CrFeRh4Ga2 in P4/mmm, Pd substituting for Rh, 1 in 16
functional: DFT-r2SCAN
substitutional energy: 0.5 eV

intermetallic Zr<sub>4</sub>IrGa in I422
functional: DFT-r2SCAN
heat of formation: -0.6 eV atom⁻¹

CaPtAl in P4/nmm
functional: MACE-MPA-0 (machine-learned potential)
B<sub>0</sub>: 61 GPa

indium zirconium chloride (In<sub>2</sub>ZrCl<sub>6</sub>) in C2/m
functional: DFT-PBEsol
average volume per atom: 27 Å³/atom

intermetallic La<sub>2</sub>Cu<sub>2</sub>Ga (100) surface in Immm, 6.4 Å thick
functional: r²SCAN+SOC
work function: 3.1 eV

titanium disilicide in P3<sub>2</sub>12, Zn on the Si site, 1 of 18 replaced
functional: r²SCAN+SOC
DOS within ~0.4 eV of E<sub>F</sub>: 0.461 states/eV per atom

Pd6Cu2Ge in P-62m, neutral Pd vacancy (12-fold site), 27-atom cell, from the pure elements
functional: DFT-r2SCAN
defect formation enthalpy ΔH<sub>f</sub>: 1.3 eV

HfAg3S4 in P-43m
functional: DFT-HSE06
DOS within ~0.4 eV of E<sub>F</sub>: 0.608 states/eV per atom

bismuth aluminum oxide (Bi<sub>2</sub>Al<sub>4</sub>O<sub>9</sub>) in Pbam, Cr on the Al site (4-fold site), 1 of 8 replaced
functional: DFT-PBEsol
net magnetic moment of the simulation cell (spin only): 3 μB
largest single-site spin moment (m<sub>max</sub>): 2.255 μB

ordered In<sub>0.2</sub>Al<sub>0.8</sub>P<sub>0.4</sub>As<sub>0.6</sub> in I-4m2, Zn on the In site, 1 of 5 replaced
functional: r²SCAN+rVV10
substitutional energy: 0.7 eV

YIrSi3 in I4mm, Ga substituting for Si (5-fold site), 1 in 15
functional: DFT-r2SCAN
a-axis lattice constant: 4.176 Å
c-axis lattice parameter: 9.836 Å
average nearest-neighbor distance at the 5-coordinate dopant site: 2.577 Å
change in cell volume per atom: 0.661 %

RhAsTe (001) surface in P2<sub>1</sub>3, 15.4 Å thick
functional: DFT-HSE06
computed band-gap energy: 0.6 eV

MoSTe in P3m1, neutral H interstitial defect, 36 atoms/cell
functional: r²SCAN+rVV10
remark: doubtful: the moment doesn't fit the electron count, so bands are partly filled on this k-mesh
computed energy gap between occupied and unoccupied states: 0.000 eV

ordered Hf<sub>0.6</sub>Ti<sub>0.4</sub>N in I4/mmm, neutral H interstitial defect, 50-atom supercell, referenced to the pure elements
functional: DFT-PBEsol
defect formation enthalpy ΔH<sub>f</sub>: 1.7 eV

intermetallic Pd<sub>3</sub>In in Pmmn
functional: PET-OMat-S (machine-learned potential)
Hill shear modulus: 35.87 GPa
VRH Young's modulus: 99.12 GPa
VRH Poisson's ratio: 0.382
longitudinal wave velocity of the polycrystalline aggregate: 4.138 km s⁻¹
transverse acoustic velocity v<sub>T</sub> in polycrystalline form: 1.811 km s⁻¹
Debye temperature Θ<sub>D</sub> from the average sound velocity: 239.3 K

intermetallic MgCeNi<sub>4</sub> in F-43m, Li on the Mg site, 1 of 8 replaced
functional: DFT-PBEsol
largest single-site spin moment (m<sub>max</sub>): 0.053 μB